| Crystal | Space group | Case | Theory | Remark | Surface energy γ [J m⁻²] | experiment |
|---|---|---|---|---|---|---|
| W6Mo | C2/m | (110) surface, 13.0 Å film | r2SCAN+SOC | doubtful: it includes the strain energy of another functional's geometry | 3.7 | - |
| monoclinic cobalt monogermanide | - | (100) facet, d_slab = 17.4 Å | optB86b-vdW | doubtful: it includes the strain energy of another functional's geometry | 2.0 | - |
| CaF2-type cobalt disilicide | - | (111) facet, d_slab = 9.3 Å | GGA-PBE | - | 1.5 | - |
| CdSiN2 | R3m | (11-20) facet, d_slab = 9.4 Å | PET-MAD-S 1.6+D3(BJ) (machine-learned potential) | - | 0.6 | - |
| NiSi | Pmmn | (010) surface, 6.5 Å film | GGA-PBEsol | - | 1.9 | - |
| NiFe | Pmma | (001) surface, 8.6 Å film | GGA-PBEsol | - | 2.4 | - |
| Ni2CoSi6 | Immm | (001) facet, d_slab = 17.0 Å | RPBE | doubtful: it includes the strain energy of another functional's geometry | 1.1 | - |
| Sc2InGaN4 | P4/mmm | (110) surface, 11.2 Å film | MACE-MPA-0 (machine-learned potential) | - | 0.9 | - |
| Al12Ta | Im-3 | (001) facet, d_slab = 7.7 Å | GGA-PBEsol | doubtful: it includes the strain energy of another functional's geometry | 1.2 | - |
| akimotoite (magnesium metasilicate) | - | (0001) facet, d_slab = 4.6 Å | rigid-ion Morse (force field) | - | 1.5 | - |
| MoSiO4 | Cmmm | (100) facet, d_slab = 6.3 Å | PET-OMAD-S (machine-learned potential) | - | 1.3 | - |
| AlSc2N3 | Cmc21 | (100) facet, d_slab = 16.0 Å | PW91 | doubtful: it includes the strain energy of another functional's geometry | 1.4 | - |
| WSiC2 | P3m1 | (11-20) surface, 4.6 Å film | r2SCAN+rVV10 | - | 2.4 | - |
| CsCl-type MgRh | Pm-3m | (110) surface, 4.4 Å film | rVV10 | doubtful: it includes the strain energy of another functional's geometry | 1.6 | - |
| B20 osmium monosilicide | - | (001) facet, d_slab = 4.7 Å | PW91 | doubtful: it includes the strain energy of another functional's geometry | 2.3 | - |
| anatase (titanium dioxide) | - | (110) facet, d_slab = 12.0 Å | RPBE | doubtful: it includes the strain energy of another functional's geometry | 0.9 | TiO2 (anatase, I41/amd): mean surface energy = 0.7 J/m² |
| C54 TiSi2 | Fddd | (010) surface, 6.1 Å film | GGA-PBEsol | - | 2.1 | - |
| 1T-lithium titanium disulfide | - | (10-10) facet, d_slab = 8.8 Å | GGA-PBE | doubtful: it includes the strain energy of another functional's geometry | 0.5 | - |
| MoW2Si6 | Fmmm | (010) facet, d_slab = 7.9 Å | r²SCAN | doubtful: it includes the strain energy of another functional's geometry | 2.5 | - |
| AlCu | R-3m | (11-20) facet, d_slab = 8.2 Å | EAM (force field) | - | 1.4 | - |
| Zn2BeS3 | P3m1 | (11-20) facet, d_slab = 7.3 Å | rSCAN | doubtful: it includes the strain energy of another functional's geometry | 0.5 | - |
| CoFeReTi | P4mm | (110) facet, d_slab = 8.3 Å | PET-OMat-S (machine-learned potential) | - | 2.3 | - |
| Al4P2S3 | P-6m2 | (11-20) facet, d_slab = 11.3 Å | GGA-PBE | - | 0.6 | - |
| HgZnSeTe | R3m | (11-20) facet, d_slab = 6.4 Å | GGA-PBEsol | - | 0.2 | - |